Computed values

formula	system	method	remark	core-level Sr 3d5/2 binding-energy shift (relative to Sr bonded to 10 C in gaseous SrCp2) [eV]
gaseous bis(pentamethylcyclopentadienyl)strontium (Sr(C5Me5)2)	Sr atom (bonded to 10 C), isolated molecule	RPBE ΔSCF on r²SCAN+rVV10 geometries	its lab check passed, but lacked some of these elements	-0.91